## Ca2Mg15In2 [R-3m, rhombohedral]
r2SCAN results
absolute value of the nuclear quadrupole coupling constant of indium: 32.7 MHz
In NQR frequency ν_NQR (highest line): 5.44 MHz